DFT results

r2SCAN+rVV10 with HSE06 band edges run on P-4m2 InGaP2(001) [zincblende (100)] on I4mm Pb2ZrTiO6(110) [perovskite (100)] finished: valence offset (film less substrate) = 1.34 eV